EuAgP in P6₃/mmc, Sb at the P position, 1 of 8 replaced / PBEsol / lattice constant a 4.364 Å / lattice constant c 7.825 Å / mean distance from the doped site to its 3 nearest neighbours 2.664 Å / change in volume per atom 2.768 %
Mg₄Pt₂PdAu in R3̄m, Ga at the Pt position, 1 of 8 replaced / r2SCAN / density of states within about 0.4 eV of the Fermi level 0.312 states/eV per atom
Zr₄CuGa (101) surface in P4/mcc, 4.1 Å thick film / r²SCAN+rVV10 / calculated band gap 0.00 eV
V2Ni8AlGa in P-1 / HSE06 / volume 11.2 Å³ per atom
In3Al2GaSb6 in P31m / AM05 (remark: doubtful: the gap is so narrow that the bands may be crossed or inverted) / calculated band gap 0.04 eV
Ta2Nb9 in C2/m, (001) surface, 6.2 Å film / r2SCAN / surface energy 2.68 J/m²
ordered HfSb₀.₅As₀.₂₅P₀.₂₅ in P3̄m1 / PET-OMAD-S (machine-learned potential) (remark: without LO-TO splitting) / top optical phonon 376 cm⁻¹
MgY₄Te₅ (001) surface in I4/m, 9.1 Å thick film / LDA / work function 3.00 eV
Cu₅NiSe₈ in F4̄3m / PET-OMat-S (machine-learned potential) / energy of formation -0.07 eV per atom
braggite (PdPt₃S₄), P at the S position, 1 of 16 replaced / r²SCAN+rVV10 / substitution energy 0.72 eV
LaCoIrGe2 in I-4m2, (100) surface, 4.1 Å film / PBEsol / calculated band gap 0.00 eV
ordered In₀.₄Al₀.₆Sb in Cm, Ga at the In position, 1 of 6 replaced / PBEsol / substitution energy -0.09 eV
AlB₂P₂As in I4̄m2 / SCAN (remark: doubtful: it includes the strain energy of another functional's geometry) / energy of formation -0.26 eV per atom
Sr₂MgRhO₆ in I4/m / r2SCAN (remark: not the ground state) / density of states within about 0.4 eV of the Fermi level 0.283 states/eV per atom / spin polarisation near the Fermi level -32.42 % / largest spin moment on one atom 1.344 μB
A15 Nb₃Au, Ca at the Au position, 1 of 8 replaced / r2SCAN / lattice constant a 5.245 Å / mean distance from the doped site to its 12 nearest neighbours 3.015 Å / change in volume per atom 1.619 %
Zr2MoGe2 in P4/mbm / HSE06 (remark: doubtful: it includes the strain energy of another functional's geometry) / energy of formation -0.78 eV per atom